DFT results

a mean-field microkinetic model on RPBE//rev-vdW-DF2 (worse than guessing on published processes) run on Ru deposition on an Ru(0001) substrate by thermal ALD with sequential exposures to Ru3(CO)12 and then CH3CH(CH3)OH, doses: 10 Pa for 2 s then 100 Pa for 10 s, with 5 s purges (remark: this model missed its lab check; the model has no sink for the precursor's carbon, so any that stays limits growth; unlimited, CVD-like growth from an endless supply of gas, with solid C favoured) finished: net areal density of Ru atoms added per cycle at 200 °C = 140000 atoms/nm²